{"compound": "Mn2Ru4N", "space_group": "P-3m1", "system": "(01-12) surface", "method": "r²SCAN", "specific surface energy [J/m^2]": 2.46}
{"compound": "AlMg2BiTe2", "space_group": "P3m1", "system": "(01-13) facet", "method": "r2SCAN+rVV10", "specific surface energy [J/m^2]": 0.55}
{"compound": "Ga3PdLa3Si2", "space_group": "P-62m", "system": "(30-32) facet", "method": "r²SCAN", "specific surface energy [J/m^2]": 1.10}
{"compound": "Y4AsSe3", "space_group": "P63/mmc", "system": "(10-12) facet", "method": "GGA-PBEsol", "specific surface energy [J/m^2]": 0.99}